DFT results

K₂Na₁₃ (1 1 1) surface (P4₂/mnm) by r²SCAN -> γ_surf 0.20 J m-2
MnFeSi (2 1 0) surface (Pnma) by r²SCAN -> γ_surf 1.89 J m-2
Pd₂Cu₈AgAu₁₃ (1 0 1) surface (P4mm) by r²SCAN -> γ_surf 1.18 J m-2
Mg2ZnBeSe4 (I-4), (102) surface by r²SCAN -> γ_surf 0.49 J m-2
Ca₂ZrO₄ (0 1 1) surface (Pmc2₁) by r²SCAN -> γ_surf 1.26 J m-2
Y₆N₇ (0 0 1) surface (Cm) by r²SCAN -> γ_surf 0.75 J m-2
In₃AlF₆ (0 1 3) surface (Immm) by r²SCAN (remark: perhaps lowered by a distortion) -> γ_surf 0.06 J m-2
Li₂InBS₃ (0 0 1) surface (Pnma) by r2SCAN+rVV10 -> γ_surf 0.31 J m-2
Ni₅Zn₆Ga₂ (1 0 0) surface (I4̄3m), NSP calculation by r²SCAN -> γ_surf 1.60 J m-2
BeAl₂O₄ (1 0 0) surface (Pnma) by r²SCAN -> γ_surf 2.21 J m-2
Hg₃Cd₈TcTe₈Se₄ (1 3 0) surface (Cm) by r2SCAN+rVV10 -> γ_surf 0.34 J m-2
CsPt4Si4 (I4/m), (110) surface by r²SCAN -> γ_surf 0.76 J m-2
Ca₂Rh₃Ir₃B₄ (1 0 0) surface (P2/m) by r²SCAN -> γ_surf 2.24 J m-2
TiGeSe3 (Fddd), (010) surface by r2SCAN+rVV10 -> γ_surf 0.34 J m-2
RuIrGa₃ (0 0 1) surface (I4mm) by r²SCAN -> γ_surf 1.38 J m-2
Zn₁₁I₂O₁₈ (0001) surface (P3̄) by r²SCAN -> γ_surf 0.40 J m-2
Sc₃IrO (1 3 2) surface (Cmcm) by r²SCAN -> γ_surf 1.41 J m-2
ZrMnNi₄ (1 0 0) surface (F4̄3m) by r²SCAN -> γ_surf 2.29 J m-2
FeAl₃ (1 1 1) surface (P4₂/mnm), NSP calculation by r²SCAN -> γ_surf 1.86 J m-2
RbAgHfTe2S (P21/m), (21-1) surface by r²SCAN -> γ_surf 0.30 J m-2
ZnO (Cmmm), (100) surface by r²SCAN -> γ_surf 0.60 J m-2
LaTi₃NbN₅ (1 0 6) surface (Pmmn) by r²SCAN -> γ_surf 1.22 J m-2
LiRhAl₂ (3 3 1) surface (Fm3̄m) by r2SCAN+rVV10 -> γ_surf 1.64 J m-2
Sb7Te (P3m1), (10-11) surface by LDA -> γ_surf 0.34 J m-2
Ti₂AlN (0001) surface (P6₃/mmc) by r²SCAN -> γ_surf 2.37 J m-2
Al32AsP31 (P-43m), (110) surface by r²SCAN -> γ_surf 1.03 J m-2
Co4Sc3GaCr4O16 (P2), (010) surface by r²SCAN (remark: may be polar) -> γ_surf 1.88 J m-2
Mg3V2O8 (Cmce), (130) surface by r²SCAN -> γ_surf 0.94 J m-2
TiTa₂Fe₂CoAs₃ (1 2 1) surface (Imm2), NSP calculation by r²SCAN (remark: may be polar) -> γ_surf 2.47 J m-2
Sc6AgPb (P-6m2), (30-31) surface by r²SCAN -> γ_surf 1.16 J m-2
wurtzite ZnTe (112̄0) surface (P6₃mc) by r²SCAN -> γ_surf 0.27 J m-2 [measured: ZnTe (F-43m): surface energy = 0.56 J/m² ((110) face, fracture energy, fracture experiments)]
Mn₂SnO₆ (3 1 0) surface (Pbcn) by r²SCAN -> γ_surf 1.29 J m-2